formula & symmetry & case & theory & remark & result \\
\hline
gas-phase reaction SnEtCl3 → SnHCl3 + C2H4 & - & - & PBE0-D3(BJ) & - & absolute wavenumber of the transition state's imaginary normal mode 975 cm⁻¹; breaking C-H bond length in the transition state 1.749 Å; breaking Sn-C bond length in the transition state 2.270 Å; d(Sn-H) of the forming bond in the transition state 1.825 Å \\
Cl substituting for Co at the coincidence interface of B20 CoSi(001) with Ta-terminated WC-type TaN(0001) & - & one solute atom per 1.54 nm², matched at 8:21 surface cells, rotated by 0°, TaN strained by -0.5% and -1.5% & DFT-PBEsol & the same calculation in r2SCAN missed its lab check; an idealized interface, with no sites tried inside the TaN; the interface was relaxed in a higher electronic state; the conductor would break within itself first & Rice-Wang ΔW$_{sep}$ per solute, solute retained on the cleaved CoSi surface (< 0 embrittling) -4.15 eV \\
gas-phase dissociation Ru(EtCp)Et → Ru(EtCp) + C2H5 & - & - & ωB97M-V//ωB97X-D3(BJ) & not checked against measurements & bond dissociation energy D_0 3.13 eV \\
electron-attachment-induced fragmentation of vapor-phase AsO$_2$ into AsO⁻ and neutral O & - & - & CCSD(T)//ωB97X-D3(BJ) & not checked against measurements & minimum energy thermochemically required for the reaction at 0 K 2.38 eV \\
the gas-phase dissociation dmp → (CH3)2NCH2CH2CH + H & - & parent molecule: 3-dimethylaminopropyl radical & PBE0-D3(BJ)//ωB97X-D3(BJ) & not checked against measurements; a ground state's spin is unsure & bond dissociation energy D_0 4.51 eV \\
SiI$_3$(ad) → SiI$_2$(ad) + I(ad) on Co/Si-terminated CoSi(100) precovered with 7.7 × 10¹⁴ O atoms/cm² & - & surface cell area 1.17 nm² & harmonic transition-state theory on RPBE//rev-vdW-DF2 & the surface itself rearranges; the layer rearranges into a lower form than its reference; the layer rearranges into a higher form than its reference, and a lower one may exist; the layer has a lower arrangement that the search missed; the saddle has no imaginary mode on a rigid slab; may be too fast, as any rise to the separated fragments isn't counted & log10 k$_b$ (s⁻¹ per site, unit coverages) at 300 °C 12.2 \\
bare W(110) & - & reaction Ta(NtBu)(NMe2)3 → C10H26N4Ta* + H* (by C-H scission; Ta(NtBu)(NMe2)3 = (tert-butylimido)tris(dimethylamido)tantalum) at a full inhibitor layer of (dimethylamino)trimethylsilane (bound by SiMe3(NMe2) → SiC5H14N* + ½ H2; 2.0 per nm²), 1.48 nm² cell & rev-vdW-DF2//r2SCAN+rVV10 & not checked against measurements; the inhibitors move aside, over an unknown barrier & saddle-point energy relative to the isolated reactants 0.94 eV; reaction barrier from the adsorbed state 1.58 eV; transition-state energy difference between the inhibited and uninhibited surfaces (inhibited − uninhibited, each at its best site) 4.32 eV; reaction energy to the adsorbed products, relative to the separated reactants -0.15 eV \\
intermediate in the aqueous cleavage of the Si-N bond of SiH(OH)2-NHSiH3 (a cluster model of silicon nitride) by HF & - & 3 further explicit waters, etchant at 1 mol/L, associative path; at this point: adduct & B3LYP-D4/C-PCM & - & d(Si–N) for the bond to the leaving group 2.073 Å; Si–F bond distance (new bond) 1.699 Å; entering group–reaction centre–leaving group bond angle 175 ° \\
rutile SnO2 & P42/mnm & Ga on Sn's site, charge +1, spin 1, about C2v symmetry & DFT-HSE06 & - & integrated spin density summed over all Ga sites -0.01 electrons; integrated spin density summed over all O sites 2.04 electrons; integrated spin density summed over all Sn sites -0.03 electrons \\
CCCCC on Rh(111) & - & - & r2SCAN+rVV10//rev-vdW-DF2 & the same calculation in rev-vdW-DF2 missed its lab check; the slab's lower magnetic state isn't used & ΔE$_{form}$ (ref. CH$_4$(g) and H$_2$(g)) 9.12 eV \\
Cl_O in amorphous In-Ga-Zn-O (In:Ga:Zn = 1:4:1) & - & where the host O had bonds of 1.82 Å to Ga, 1.96 Å to Zn and 2.08 Å to In & DFT-r2SCAN & a learned potential made the glass; not checked against measurements; one site in one model & ΔE for filling V_O with ½Cl$_2$ (q = 0 → +1, E$_F$ = E$_{CBM}$, negative if favorable) -1.66 eV; ΔE for filling V_O with ½Cl$_2$ (q = +2 → +1, E$_F$ = E$_{CBM}$, negative if favorable) -2.89 eV \\
O vacancy in amorphous In–Ga–O with a cation ratio In:Ga of 1:5 & - & 180-atom cell, configuration 7 & HSE06 (relaxed in HSE06) + transition-state theory with r2SCAN prefactors & a learned potential made the glass; not checked against measurements & activation energy for defect diffusion (charge +2, 100–400 °C) 1.22 eV; common logarithm of the pre-exponential diffusion constant D₀ in cm² s⁻¹, charge state +2, 100 to 400 °C -3.0 \\
gas-phase reaction NiCp(allyl) → Ni(allyl) + Cp & - & - & a collision-limit estimate on ωB97M-V//PBE0-D3(BJ) & not checked against measurements; unsure, as CCSD(T) disagrees & upper bound on log10(k∞/s⁻¹) at 200 °C -20.0; upper bound on log10(k∞/s⁻¹) at 300 °C -13.0; upper bound on log10(k∞/s⁻¹) at 400 °C -8.0 \\
decomposition of chemisorbed or physisorbed AlClF to surface-bound AlF and Cl on Al/Rh-terminated RhAl(110) & - & - & r2SCAN+rVV10//rev-vdW-DF2 & the same calculation in rev-vdW-DF2 missed its lab check & E$_a$ from the adsorbed reactant 0.24 eV \\
elementary step CH$_3$OH* → CH$_3$* + OH* on the Ru/Si-terminated (110) surface of RuSi in the CsCl structure type & - & - & RPBE//rev-vdW-DF2 & not checked against measurements & reaction energy for separately adsorbed reactants and products -0.37 eV \\
β-Si$_3$N$_4$ & P6$_3$/m & O$_\text{N}$–O$_\text{i}$ pair, charge state -3, at the N site coordinated by 3 Si at 1.73–1.74 Å & DFT-r2SCAN & such values missed their lab check & initial-state N 1s core-level shift ΔE$_B$ with respect to the perfect crystal for the atom at 2.6 Å from the defect centre -2.15 eV; initial-state N 1s ΔBE referenced to the defect-free host (1 atom, distance to defect center 2.7 Å, algebraic minimum over 2 nonequivalent sites at that distance) -2.02 eV; initial-state N 1s core-level binding energy shift relative to the pristine crystal for an atom 2.7 Å from the defect center (higher value of 2 inequivalent site types at that distance) -1.66 eV; initial-state N 1s core-level shift ΔE$_B$ with respect to the perfect crystal for the atom at 2.8 Å from the defect centre -2.48 eV; initial-state N 1s ΔBE referenced to the defect-free host (1 atom, distance to defect center 2.9 Å, algebraic minimum over 2 nonequivalent sites at that distance) -2.04 eV; initial-state N 1s core-level binding energy shift relative to the pristine crystal for an atom 2.9 Å from the defect center (higher value of 2 inequivalent site types at that distance) -1.88 eV \\
KCu$_2$Se$_2$ & I4/mmm & DFT-r2SCAN optimised crystal structure & r2SCAN + spin-orbit coupling + Boltzmann transport with a constant mean free path & the same calculation in r2SCAN missed its lab check; so anisotropic that a polycrystal's value can lie far from the mean & ordinary Hall coefficient for B ∥ a and ω$_{cτ}$ ≪ 1 at 295 K (R$_H$ < 0 for electrons) 5.91 ×10⁻¹⁰ m³/C; normal Hall coefficient at 295 K in a weak magnetic field parallel to c (negative for n-type conduction) 2.67 ×10⁻¹⁰ m³/C; ordinary R$_H$ at 295 K (low-field limit, directional average, negative if electron-like) 4.83 ×10⁻¹⁰ m³/C \\
CH3 on S's site in free-standing monolayer 2H-WS2 & - & - & r2SCAN+rVV10 + spin-orbit coupling & the same atoms are lower as another defect; such values missed their lab check & (+/0) defect level above the top of the valence band 0.82 eV; (+/0) defect level below the bottom of the conduction band 0.89 eV; absolute (+1/0) transition level (vacuum level = 0) -4.90 eV; (0/-) defect level above the top of the valence band 1.67 eV; (0/-) defect level below the bottom of the conduction band 0.04 eV; absolute (0/-1) transition level (vacuum level = 0) -4.05 eV \\
amorphous InGaZnO$_4$ surface at a coverage of 6.9 OH per nm² & - & Mo atom (in ClMoO2; bonded to 2 O and Cl, and to O of the surface) of reacted MoO2Cl2 (split into ClMoO2 (on O) and Cl (on Ga)), adsorbed at an areal density of 0.86/nm² & PBEsol ΔSCF on r2SCAN+rVV10 geometries & its lab check passed, but had no case like this; one small patch, and a learned potential made the glass; the surface is metastable, as it has a lower form; its calibration, in a metal, may not carry over; other products may be lower; less sure, as electrons probably drifted into a level that the hole pulls down; functionals disagree widely; less sure for a transition metal in a compound & Mo 3d5/2 BE (vs. E$_{vac}$ of the adsorbate-free surface, one-point calibration to experiment) 236.91 eV \\
the gas-phase dissociative ionization e⁻ + WF5(OtBu) → WF4(OtBu)⁺ (as loosely held pieces) + F + 2 e⁻ & - & - & ωB97M-V//ωB97X-D3(BJ) & not checked against measurements & minimum energy thermochemically required for the reaction at 0 K 12.04 eV \\
methylated a-SiO$_2$ slab modeling SiOCH, bearing 2.8 Si-CH$_3$ groups and 1.4 OH groups per nm² & - & reaction Si(OH)(OtBu)3 → C12H27O4Si* + H* (by O-H scission, opening one of the surface's Si-O bonds; Si(OH)(OtBu)3 = tris(tert-butoxy)(hydroxy)silane), 1.45 nm² supercell & r2SCAN+rVV10 & one patch of a glass that a learned potential made; the slab may have a lower form & d$_{TS}$(H–O) of the bond formed in the reaction 1.17 Å; d$_{TS}$(O–Si) of the bond formed in the reaction 1.87 Å; O–H separation at the saddle point for the bond that breaks 1.26 Å; O–Si separation at the saddle point for the bond that breaks 1.90 Å; lower bound for the imaginary normal-mode frequency of the first-order saddle point 954 cm⁻¹ \\
polar orthorhombic (Pca21) HfO2 with Sc on 6.25% of the cation sites and compensating vacancies on 1.56% of the O sites & - & (111) film at +2% biaxial strain, one quasi-random Hf30Sc2O63 cell, single domain, axis 1 the long one and 3 along the polarization as counted from fluorite & DFT (LDA) & not checked against measurements & effective d$_{33}$ of a film clamped by its substrate, along the film normal 0.59 pm/V \\
amorphous Si$_{46}$N$_{32}$C$_{26}$H$_{28}$ (SiCN:H, [H] = 21 at.%) & - & reaction Si-C + NH3 → Si-NH2 + H-C of one molecule with one Si-C bond, single site chosen for a low-energy product: bond length 1.91 Å, Si under attack with 2 N and 2 C neighbors, departing C with 1 H and 3 Si neighbors and angles to the bond of 84°, 114° and 122° & r2SCAN+rVV10 & this method missed its lab check on reaction energies; the glass is a bond-switching model; this glass's gap and easiest reactions may be those of defects & reaction free energy (25 °C, 1 bar of each gas) -0.46 eV; reaction free energy (400 °C, 1 bar of each gas) 0.22 eV; reaction free energy (900 °C, 1 bar of each gas) 1.10 eV \\
hexafluoroacetylacetone (enol) adsorbed on bare cubic TaN(100), distorted & - & adsorbed without dissociation, 0.65/nm² & vdW-DF2 & the thin slab distorts; the surface is metastable, as it has a lower form & min. d(O–Ta), adsorbate O to surface Ta 2.09 Å \\
amorphous Ga-Zn oxide (Ga:Zn = 2:1) & - & Zn atom (bonded to 4 O at 1.91 to 2.02 Å), defect-free, quenched sample 2 & HSE06 on r2SCAN geometries & such values missed their lab check; a learned potential made the glass & ⁶⁷Zn quadrupole coupling constant (C_Q) 21.4 MHz \\
uncovered (110) face of molybdenum & - & surface Mo atom (bonded to 10 Mo, and to S of the adsorbate; level with the adsorbate-free surface's top heavy atom; one of 3 alike) beside reacted HexSH (split into C6H13S (on Mo) and H (on Mo)), adsorbed at an areal density of 0.89/nm² & PBEsol ΔSCF on r2SCAN+rVV10 geometries & its lab check passed, but had no case like this; other products may be lower & Mo 3d5/2 XPS peak position on a Fermi-referenced binding-energy scale calibrated with one measured line 227.70 eV; Mo 3d5/2 binding energy shift relative to the substrate peak -0.19 eV \\
YPd$_2$In & Fm$\bar{3}$m & DFT-r2SCAN optimised crystal structure & PBEsol + Boltzmann transport with a constant relaxation time & the same calculation in r2SCAN missed its lab check on Hall coefficients for a constant mean free path; the lattice has imaginary phonons at 295 K in one or more functionals; the mean Hall coefficient's sign depends on the scattering that is assumed & weak-field ordinary Hall coefficient at 295 K -0.027 ×10⁻¹⁰ m³/C \\
gaseous W(CO)4(N2)⁺ & - & doublet, cation of: tetracarbonyl(dinitrogen)tungsten & ωB97X-D3(BJ) & - & max. bond angle C-W-N 176 ° \\
TeBr$_3$ + Br⁺ + 2e⁻ channel in the electron ionization of gas-phase TeBr$_4$ & - & - & PBE0-D3(BJ)//ωB97X-D3(BJ) & not checked against measurements & minimum energy thermochemically required for the reaction at 0 K 13.60 eV \\
alpha-Al2O3 & R-3c & N on O's site, charge 0, spin 1/2, about C2 symmetry, nucleus: N with 4 Al at 1.89 to 2.02 Å, part of the defect and with the most spin & DFT-HSE06 & - & isotropic ¹⁴N hfcc 19.0 MHz; axial part b of the ¹⁴N hyperfine interaction (A∥ = a$_{iso}$ + 2b) 38.3 MHz; e²Qq/h (¹⁴N) 6.20 MHz; asymmetry parameter η 0.08; Voronoi spin population of the atom 0.817 electrons; s-projected spin magnetization within the atom's PAW sphere 0.017 electrons \\
gas-phase reaction SiHMe(OEt)2 + NH3 → SiH(NH2)(OEt)2 + CH4 & - & - & r2SCAN-D4//PBE0-D3(BJ) & - & ΔrH(298 K) -68.3 kJ/mol \\
clean (111) facet of Cu & - & reaction [C4H9S]* + Hf(OiPr)4 → OiPr* + [C4H9S]Hf(OiPr)3* (Hf(OiPr)4 = tetraisopropoxohafnium) at a full inhibitor layer of butanethiol (bound by BuSH → C4H9S* + ½ H2; 6.1 per nm²), 1.48 nm² supercell & r2SCAN+rVV10 & a surface atom is drawn up, over an unknown barrier; an inhibitor lifts off the surface, over an unknown barrier; an unconfirmed saddle & length of the reacting Hf–S bond in the transition-state structure 2.64 Å; length of the reacting Hf–O bond in the transition-state structure 3.01 Å; length of the reacting O–Cu bond in the transition-state structure 1.80 Å \\